Simulation summary

With DFT (PBEsol), we obtain for SnGeO₃ (space group C2/c, monoclinic) a CBM effective mass of 0.38 m_0.